Al2MgSiO6 (space group P-3m1), -1.5% biaxial strain in the (0001) plane / LDA (VWN) / mean electron effective mass: 0.47 m_e
MoNbV2O8 (space group Cmmm) / GGA-PBEsol / net magnetic moment: 0.32 μB/atom
tetragonal zirconia, +1% uniaxial strain along [100] / revPBE / energy relative to the unstrained cell: 0.725 meV/atom / uniaxial stress, positive in tension: 1.972 GPa
InBN2 (space group P3m1) / r²SCAN / calculated band gap: 1.09 eV
FeTlO3 (space group R-3c), spins alternating (0001) planes / GGA-PBE / density: 8.564 g/cm³ / mean distance to the nearest neighbour: 2.064 Å
HfZrCN (space group P3m1) / r2SCAN+rVV10 / formation energy: -1.46 eV/atom
CrNbCN (space group P3m1) / GGA-PBE / density of states within about 0.2 eV of the Fermi level: 0.232 states/eV per atom / mean Fermi velocity: 2.580 10⁵ m/s
MnCdSSe (space group R3m) / DFT-LDA (remark: not the ground state; doubtful: it includes the strain energy of another functional's geometry) / formation energy: -0.28 eV/atom
ordered In1.5Ga0.5O3 (space group R32) / GGA-PBE / formation energy: -1.55 eV/atom
AlGaInP3 (space group Cc) / GFN1-xTB (tight binding) / shear modulus (Hill average): 34.43 GPa / Young's modulus (Hill average): 89.07 GPa / highest zone-centre vibration of the computed cell: 404.6 cm⁻¹ / energy relative to the Cm order with 71% unlike pairs: -2.207 meV/atom
lithium bismuthate (LiBiO3) (space group R-3c) / r2SCAN+rVV10 (remark: doubtful: it includes the strain energy of another functional's geometry) / formation energy: -1.39 eV/atom
WTaTe4 (space group P-6m2) / rev-vdW-DF2 / volume: 26.2 Å³/atom
lanthanum lutetium oxide (LaLuO3) (space group R-3c) / r²SCAN / hole mass (harmonic mean over directions): 0.973 m_e
TaPdGe (space group P-62m) / MACE-MPA-0 (machine-learned potential) / formation energy: -0.36 eV/atom
iron disilicide (FeSi2) (space group P4/mmm), -0.75% uniaxial strain along [100] / GGA-PBEsol / density of states within about 0.2 eV of the Fermi level: 0.372 states/eV per atom / mean Fermi velocity: 2.352 10⁵ m/s
CrMoW2N4 (space group P3m1), +2% biaxial strain in the (10-10) plane, other dimensions held / GGA-PBE (remark: doubtful) / calculated band gap: 0.00 eV